With r2SCAN with semicore states, we obtain for an O atom (bonded to 3 In and 1 Zn at 2.12 to 2.18 Å) in a-InGaZnO$_4$ at a low density of 5.53 g/cm³ (no defects, quench #6) (remark: such values missed their lab check; a learned potential made the glass) a C_Q(¹⁷O) of 2.54 MHz.